[AM05] Ba2Sr2O3 (Cmm2): shear sound speed (polycrystalline) = 1.654 km/s, Debye temperature from elastic constants = 182.6 K